{"formula": "Mg and Ti co-doped wurtzite AlN (8.33% and 8.33% of cation sites, respectively)", "case": "film orientation (0001), -2% biaxial strain, Al40Mg4Ti4N48 simulation cell, one quasi-random structure", "xc": "r²SCAN", "remark": "the same calculation in r2SCAN+rVV10 missed its lab check", "electromechanical coupling kt² [%]": 5.0}
{"formula": "wurtzite-type AlN containing Si at 18.8% of cation sites and charge-balancing cation vacancies at 6.25% of cation sites", "case": "relaxed lattice parameters and positions (zero stress), one Al36Si9N48 SQS, no configurational averaging", "xc": "HSE", "remark": "the same calculation in r2SCAN+rVV10 missed its lab check", "electromechanical coupling kt² [%]": 7.2}
{"formula": "wurtzite-type ZnO containing In at 4.17% of cation sites and charge-balancing cation vacancies at 2.08% of cation sites", "case": "relaxed lattice parameters and positions (zero stress), one Zn45In2O48 SQS, no configurational averaging", "xc": "r²SCAN", "remark": "not checked against measurements", "electromechanical coupling kt² [%]": 19.2}
{"formula": "wurtzite ZnO with Ga on 4.17% of the cation sites and compensating vacancies on 2.08% of the cation sites", "case": "stress-free, one quasi-random Zn45Ga2O48 cell", "xc": "DFT-LDA", "remark": "not checked against measurements", "electromechanical coupling kt² [%]": 7.2}
{"formula": "wurtzite GaN with Mg on 8.33% of the cation sites and Zr on 8.33% of the cation sites", "case": "(0001) film at +2% biaxial strain, one quasi-random Ga40Mg4Zr4N48 cell", "xc": "DFT-LDA", "remark": "not checked against measurements", "electromechanical coupling kt² [%]": 7.4}
{"formula": "wurtzite AlN with In on 16.7% of the cation sites, with the dopants confined to every second basal plane", "case": "stress-free, Al40In8N48 cell", "xc": "r²SCAN", "remark": "the same calculation in r2SCAN+rVV10 missed its lab check", "electromechanical coupling kt² [%]": 4.9}
{"formula": "wurtzite-type GaN containing Hf at 18.8% of cation sites and charge-balancing cation vacancies at 6.25% of cation sites", "case": "relaxed lattice parameters and positions (zero stress), one Ga36Hf9N48 SQS, no configurational averaging", "xc": "GGA-PBEsol", "remark": "not checked against measurements; functionals disagree widely", "electromechanical coupling kt² [%]": 4.1}
{"formula": "Ca and Si co-doped wurtzite GaN (12.5% and 12.5% of cation sites, respectively)", "case": "relaxed lattice parameters and positions (zero stress), one Ga36Ca6Si6N48 SQS, no configurational averaging", "xc": "GGA-PBEsol", "remark": "not checked against measurements", "electromechanical coupling kt² [%]": 2.2}